Within HSE06 hybrid DFT, a S atom occupying a N lattice site (S_N) in wurtzite aluminum nitride (space group No. 186) (charge 0, spin 1/2, about Cs symmetry, nucleus: Al with 4 N at 1.88 to 1.91 Å, 3.26 Å from the atom with the most spin) (remark: the isotropic part lacks core polarization) is found to have a smallest-magnitude principal component of A(²⁷Al) of 45.3 MHz, a principal ²⁷Al hyperfine coupling of second-largest magnitude of 45.4 MHz and a largest-magnitude principal component of A(²⁷Al) of 49.6 MHz.
A Ta atom occupying an Al lattice site (Ta_Al) in alpha-aluminium oxide (space group No. 167) (charge -3, spin 1/2, about C1 symmetry, nucleus: Al with 6 O at 1.72 to 2.02 Å, 3.5 Å from the atom with the most spin) was studied in HSE06 hybrid DFT (remark: this charge is never the stable one; the isotropic part lacks core polarization), where its smallest-magnitude principal component of A(²⁷Al) equals 13.2 MHz, its principal ²⁷Al hyperfine coupling of second-largest magnitude equals 13.2 MHz and its largest-magnitude principal component of A(²⁷Al) equals 16.1 MHz.